Simulation summary

We ran r2SCAN on Li6TiSi [R-3m] (remark: the magnetic order is undecided) and found that its largest atomic moment is 0.61 μB, its magnetisation is 0.07 T, its size of the spin polarisation at Fermi level is 17 % and its lead of parallel spins over the best other order is 2 meV per magnetic atom.
We ran r2SCAN+U+rVV10 on NiCoSnO5 [Cc] and found that its largest atomic moment is 1.06 μB, its magnetisation is 0.15 T and its lead of parallel spins over the best other order is 4 meV per magnetic atom.
We ran r2SCAN on Hf3MnRuAlO [F-43m] and found that its largest atomic moment is 3.20 μB, its magnetisation is 0.00 T, its size of the spin polarisation at Fermi level is 0.00 % and its lead of parallel spins over the best other order is -17 meV per magnetic atom.
We ran r2SCAN on LiFeGa2 [Fm-3m] and found that its largest atomic moment is 2.51 μB, its magnetisation is 0.00 T, its size of the spin polarisation at Fermi level is 0.00 % and its lead of parallel spins over the best other order is -73 meV per magnetic atom.
We ran r2SCAN+rVV10 on Rb2CuPd2S4 [Pm] and found that its largest atomic moment is 0.36 μB, its magnetisation is 0.00 T and its lead of parallel spins over the best other order is -9.7 meV per magnetic atom.
We ran r2SCAN on Ni3Pd4Cu [P4mm] (remark: the magnetic order is undecided) and found that its largest atomic moment is 0.90 μB, its magnetisation is 0.37 T, its size of the spin polarisation at Fermi level is 56 % and its lead of parallel spins over the best other order is 2 meV per magnetic atom.
We ran r2SCAN on GdWC2 [Pnma] (remark: the magnetic order is undecided) and found that its largest atomic moment is 6.92 μB, its magnetisation is 0.00 T, its size of the spin polarisation at Fermi level is 0.00 % and its lead of parallel spins over the best other order is -7 meV per magnetic atom.
When Sc5Co8Sn3 [Pm-3m] is calculated with r2SCAN, the largest atomic moment is 1.28 μB, the magnetisation is 0.00 T, the size of the spin polarisation at Fermi level is 0.00 % and the lead of parallel spins over the best other order is -47 meV per magnetic atom.
We ran r2SCAN+rVV10 on PtVSbS6 [P-1] and found that its largest atomic moment is 1.55 μB and its lead of parallel spins over the best other order is -55 meV per magnetic atom.
When YSnRuO6 [P-31c] is calculated with r2SCAN, the largest atomic moment is 1.58 μB, the magnetisation is 0.00 T and the lead of parallel spins over the best other order is -32 meV per magnetic atom.
We ran r2SCAN on Sc3RhB2 [Pmmm] and found that its largest atomic moment is 0.28 μB, its magnetisation is 0.00 T, its size of the spin polarisation at Fermi level is 0.00 % and its lead of parallel spins over the best other order is -7 meV per magnetic atom.
When Cu3SnO5 [P63/mmc] is calculated with r2SCAN+rVV10 (remark: the magnetic order is undecided), the largest atomic moment is 0.59 μB, the magnetisation is 0.14 T, the size of the spin polarisation at Fermi level is 5 % and the lead of parallel spins over the best other order is 0.0 meV per magnetic atom.
When KTl2Fe3O6 [P21] is calculated with r2SCAN+rVV10, the largest atomic moment is 3.49 μB, the magnetisation is 0.00 T and the lead of parallel spins over the best other order is -406 meV per magnetic atom.
When Mn2CuAl [Fm-3m] is calculated with r2SCAN, the largest atomic moment is 3.65 μB, the magnetisation is 0.00 T, the size of the spin polarisation at Fermi level is 0.00 % and the lead of parallel spins over the best other order is -15 meV per magnetic atom.
When CoWO4(CO2) [Pc] is calculated with r2SCAN+U+rVV10, the largest atomic moment is 2.60 μB, the magnetisation is 0.00 T and the lead of parallel spins over the best other order is -5 meV per magnetic atom.
When Co3Se4 [P-31m] is calculated with r2SCAN, the largest atomic moment is 2.06 μB, the magnetisation is 0.10 T, the size of the spin polarisation at Fermi level is 59 % and the lead of parallel spins over the best other order is -30 meV per magnetic atom.
When Co6Pd2C [P4/mmm] is calculated with r2SCAN, the largest atomic moment is 2.22 μB, the magnetisation is 0.00 T, the size of the spin polarisation at Fermi level is 0.00 % and the lead of parallel spins over the best other order is -21 meV per magnetic atom.
When Cu3NiO4 [P-1] is calculated with r2SCAN+U, the largest atomic moment is 1.66 μB and the magnetisation is 0.05 T.
When CuNiGeO4 [Imma] is calculated with r2SCAN+U, the largest atomic moment is 1.69 μB, the magnetisation is 0.00 T and the lead of parallel spins over the best other order is -3 meV per magnetic atom.
When GeW2O7 [P-1] is calculated with r2SCAN+U+rVV10 (remark: the magnetic order is undecided), the largest atomic moment is 0.90 μB, the magnetisation is 0.00 T and the lead of parallel spins over the best other order is -15.4 meV per magnetic atom.
When VAg2As2 [C2/m] is calculated with r2SCAN+rVV10 (remark: the magnetic order is undecided), the largest atomic moment is 0.74 μB, the magnetisation is 0.00 T, the size of the spin polarisation at Fermi level is 0.00 % and the lead of parallel spins over the best other order is -2 meV per magnetic atom.
When SrCoPd [P-3m1] is calculated with r2SCAN (remark: the magnetic order is undecided), the largest atomic moment is 1.98 μB, the magnetisation is 0.29 T, the size of the spin polarisation at Fermi level is 1 % and the lead of parallel spins over the best other order is 0.0 meV per magnetic atom.
When VPdCuP2 [Pmn21] is calculated with r2SCAN+rVV10 (remark: the magnetic order is undecided), the largest atomic moment is 0.39 μB, the magnetisation is 0.00 T, the size of the spin polarisation at Fermi level is 0.00 % and the lead of parallel spins over the best other order is -1 meV per magnetic atom.
When Li6Ni2CuN3 [P-31m] is calculated with r2SCAN (remark: the magnetic order is undecided), the largest atomic moment is 0.16 μB, the magnetisation is 0.04 T, the size of the spin polarisation at Fermi level is 11 % and the lead of parallel spins over the best other order is 0.0 meV per magnetic atom.
When Hf2Mo2N [P4/mmm] is calculated with r2SCAN (remark: the magnetic order is undecided), the largest atomic moment is 0.16 μB, the magnetisation is 0.02 T, the size of the spin polarisation at Fermi level is 1 % and the lead of parallel spins over the best other order is 0.0 meV per magnetic atom.
When Fe2AlS4 [R3m] is calculated with r2SCAN (remark: the magnetic order is undecided), the largest atomic moment is 3.47 μB, the magnetisation is 0.37 T, the size of the spin polarisation at Fermi level is 97 % and the lead of parallel spins over the best other order is -248 meV per magnetic atom.
When FeF3 [C2] is calculated with r2SCAN+U, the largest atomic moment is 4.06 μB, the magnetisation is 0.00 T and the lead of parallel spins over the best other order is -123 meV per magnetic atom. When FeF3 (R-3c) is measured, the saturation magnetisation is 0.004 T (300 K). When FeF3 (pyrochlore, Fd-3m) is measured, the ordered moment is 3.32 μB (for Fe, neutron diffraction).
We ran r2SCAN+rVV10 on CrMnAsF [P4/nmm] (remark: the magnetic order is undecided) and found that its largest atomic moment is 4.37 μB, its magnetisation is 0.00 T, its size of the spin polarisation at Fermi level is 0.00 % and its lead of parallel spins over the best other order is -107 meV per magnetic atom.
When ScTi4Co3Pd12 [R3m] is calculated with r2SCAN (remark: the magnetic order is undecided), the largest atomic moment is 1.63 μB, the magnetisation is 0.13 T, the size of the spin polarisation at Fermi level is 50 % and the lead of parallel spins over the best other order is 1 meV per magnetic atom.
When Hf2Fe17 [P63/mmc] is calculated with r2SCAN, the largest atomic moment is 2.86 μB, the magnetisation is 1.98 T, the size of the spin polarisation at Fermi level is 42 % and the lead of parallel spins over the best other order is 143 meV per magnetic atom.
When CaTiSe2 [P2/c] is calculated with r2SCAN, the largest atomic moment is 1.28 μB and the size of the spin polarisation at Fermi level is 20 %.
When NiSb2S4 [R-3m] is calculated with r2SCAN+rVV10, the largest atomic moment is 1.34 μB, the magnetisation is 0.00 T and the lead of parallel spins over the best other order is -9.5 meV per magnetic atom.